Simulation summary

MnVWO6 in P-1, #2; r2SCAN+U; magnitude of the Mn spin magnetic moment with spin-orbit coupling: 4.23 Bohr magnetons; magnitude of the V spin magnetic moment with spin-orbit coupling: 0.77 Bohr magnetons
Sr2FePt4Ge3 in P-4m2; r2SCAN meta-GGA; magnitude of the Fe spin magnetic moment with spin-orbit coupling: 3.24 Bohr magnetons
NaCaNpBr6 in P-31c, #163; r2SCAN+U; magnitude of the Np spin magnetic moment with spin-orbit coupling: 3.65 Bohr magnetons; total spin magnetic moment with spin-orbit coupling: 3.88 μB per formula unit
Li2MgNpS4 in P2/m; r2SCAN meta-GGA; magnitude of the Np spin magnetic moment with spin-orbit coupling: 2.76 Bohr magnetons